Computed values

AuCu3-type YTl3 [Pm-3m] (r2SCAN structure) was studied in PBEsol + Boltzmann transport with a constant mean free path (remark: the same calculation in r2SCAN missed its lab check; the mean Hall coefficient's sign depends on the scattering that is assumed), where its ordinary weak-field Hall coefficient at 295 K (negative if electron-like) equals 0.516 ×10⁻¹⁰ m³/C.